DFT results

When the reaction Pt(MeCp)Me3 → Pt(MeCp)Me2* + Me* (dissociative adsorption) on clean (0001) surface of Ru (lateral cell area of 1.01 nm²) is calculated with r2SCAN+rVV10, the d(Pt–C) at the TS (bond cleaved) is 2.51 Å and the lower limit of the transition-state imaginary frequency is 68 cm-1.